bare Ge(100), with buckled dimers (p(2×2)), surface Ge atom (bonded to 3 Ge, and to C of the adsorbate; 0.6 Å below the adsorbate-free surface's top heavy atom; one of 2 alike) beside intact adsorbed Ru(EtCp)2, coverage 0.78 per nm² | HSE06 ΔSCF on r²SCAN+rVV10 geometries (remark: its lab check passed, but had no case like this; partly dissociated, with a bond stretched by over 18%; a 3p hole stands in for the 3d one) | EB(Ge 3d5/2) (adsorbate-free surface E_vac = 0, calibrated to one experimental line): 33.86 eV | Ge 3d5/2 binding energy shift relative to the substrate peak: 0.04 eV
Si0.5Ge0.5(100), with OH on each dimer's Si and H on its Ge, on alternate sides of the row, surface Ge atom (bonded to O, Ge and 2 Si; 2.8 Å below the adsorbate-free surface's top heavy atom) beside reacted F2 (split into 2 × F (on Si)), coverage 0.82 per nm² | PBEsol ΔSCF on r²SCAN+rVV10 geometries (remark: one random arrangement of the alloy; a 3p hole stands in for the 3d one; other products may be lower) | EB(Ge 3d5/2) (adsorbate-free surface E_vac = 0, calibrated to one experimental line): 34.07 eV | Ge 3d5/2 binding energy shift relative to the substrate peak: 0.70 eV